Computed values

r²SCAN gives a Zn atom (neighbours O at 1.88, 1.89 and 1.94 Å; nearest metal Zn at 2.80 Å; 2.35 Å from the defect) at an O vacancy (charge +2; the missing O was bonded to 1 Ga and 3 Zn; nearest metals Zn at 1.8 Å, Zn at 2.1 Å, Zn at 2.3 Å, Ga at 2.5 Å and Zn at 3.2 Å) in amorphous gallium-zinc oxide (1:5 Ga:Zn) (remark: such values missed their lab check; a learned potential made the glass) a ⁶⁷Zn quadrupole coupling constant (C_Q) of 52.9 MHz and an asymmetry parameter of the nuclear quadrupole interaction of 0.34.

LAK on r2SCAN geometries predicts that a Zn atom (bonded to 5 O; 3.83 Å from the defect) at an O vacancy holding one H (charge +1; as H on metal; the missing O was bonded to 2 Ga and 1 Zn; nearest metals Ga at 1.8 Å, Zn at 2.1 Å, Ga at 2.8 Å, Zn at 2.9 Å and Ga at 3.2 Å) in amorphous gallium-zinc oxide (1:1 Ga:Zn) (remark: such values missed their lab check; a learned potential made the glass; the sign means little, as η is near 1) has a ⁶⁷Zn quadrupole coupling constant (C_Q) of -19.8 MHz.

r²SCAN predicts that a Zn atom (bonded to 3 O; to 4 O without the defect; 3.92 Å from the defect) at an O vacancy holding one H (charge -1; as H on metal; the missing O was bonded to 3 Zn; nearest metals Zn at 1.7 Å, Zn at 1.7 Å, Zn at 2.8 Å, Zn at 3.1 Å and In at 3.1 Å) in amorphous indium-zinc oxide (1:2 In:Zn) (remark: such values missed their lab check; a learned potential made the glass; it may ionize in a larger cell; metals trap two of the electrons, and in HSE06 such forms are almost never as stable as charge +1; includes a lasting rearrangement of the glass) has a ⁶⁷Zn quadrupole coupling constant (C_Q) of 50.6 MHz and an asymmetry parameter of the nuclear quadrupole interaction of 0.54.

LAK on r2SCAN geometries predicts that a Zn atom (bonded to 3 O; 3.81 Å from the defect) at interstitial H (charge +1; as a hydroxyl; nearest metals Zn at 2.4 Å, Zn at 2.4 Å, In at 2.5 Å, In at 2.6 Å and In at 2.7 Å) in amorphous 2:1:3 indium-gallium-zinc oxide (remark: such values missed their lab check; a learned potential made the glass) has a ⁶⁷Zn quadrupole coupling constant (C_Q) of 45.9 MHz.